Calculated properties

With PET-OMat-S (machine-learned potential), we obtain for rhombohedral La2Nb25C27 (R-3m) (long dopant–dopant distance) a pair interaction energy (negative = attractive) of -0.210 eV. Calculations on Ga7HgP4As4 (P1) (middle pair) with DFT (r2SCAN) (remark: doubtful: the cell, or its vacuum, may be too small for this result) yield a pair interaction energy (negative = attractive) of -0.162 eV. With DFT (LDA), we obtain for Hg13Bi2Se9Te6 (Cm) (middle pair) (remark: doubtful: it includes the strain energy of another functional's geometry) a pair interaction energy (negative = attractive) of 0.148 eV. With PET-OMat-S (machine-learned potential), we obtain for Ta4CdRh11 (Amm2) (close pair) a pair interaction energy (negative = attractive) of -0.072 eV.